We ran r²SCAN on an O atom (bonded to 2 In, 1 Ga and 1 Zn; 3.89 Å from the defect) at an O vacancy (charge 0; the missing O was bonded to 2 In and 2 Zn; nearest metals In at 2.0 Å, In at 2.2 Å, Zn at 2.6 Å, Zn at 3.1 Å and In at 3.7 Å) in amorphous In-Ga-Zn oxide (In:Ga:Zn = 2:1:2) (remark: such values missed their lab check; a learned potential made the glass; it may ionize in a larger cell) and found that its C_Q(¹⁷O) is 1.18 MHz and its quadrupole asymmetry parameter η is 0.83.

When an O atom (bonded to 2 In and 1 Zn at 1.95 to 2.13 Å) in a-InZnO (In:Zn = 1:3) (defect-free quenched configuration #3) is calculated with r²SCAN (remark: such values missed their lab check; a learned potential made the glass), the C_Q(¹⁷O) is -3.36 MHz and the quadrupole asymmetry parameter η is 0.78.